When the reaction O-[C5H15N2Si]* + MoO2Cl2 → O-MoOCl2(O[C5H15N2Si])* at a full inhibitor layer of tris(dimethylamino)(methyl)silane (bound by SiMe(NMe2)3 + H* → SiC5H15N2* + C2H7N; 1.4 per nm²) on a-SiO2 with a surface OH coverage of 4.1 per nm² (1.45 nm² slab cell, gas phase at 10 Pa) is calculated with transition-state theory on rev-vdW-DF2//r2SCAN+rVV10 (remark: not checked against measurements; a higher saddle may lie on the way; an unconfirmed saddle; one patch of a glass that a learned potential made; other bonds change too; the slab has a lower form; with estimated vibrations), the base-10 logarithm of the unimolecular rate constant from the adsorbed state in s⁻¹ at 400 °C is 8.3.